Simulation summary

With GGA-PBEsol, we obtain for a (11-20) slab of HgCd2ZnO4 (space group P3m1) (3.5 Å thick film) a calculated band gap of 1.32 eV.